First-principles data

- Cu3BeS4 [P-43m, No. 215]: MACE-MPA-0 (machine-learned potential) energy of mixing from BeS and CuS in the F-43m structure 43.38 meV/atom